Calculated properties

Compound  Symmetry  Functional  Remark  Formation energy [eV per atom]
La2SrSe4  Fd-3m, no. 227  PBEsol+D3  doubtful: it includes the strain energy of another functional's geometry  -1.95